First-principles data

Compound & Symmetry & Functional & Formation energy from the elements [eV/atom] \\
\hline
Hg24Pb17Se11 & Amm2 & r2SCAN & -0.3 \\